Calculated properties

## monoclinic Ge$_3$C [C2/m]
GGA-PBEsol results
formation energy: 0.48 eV atom⁻¹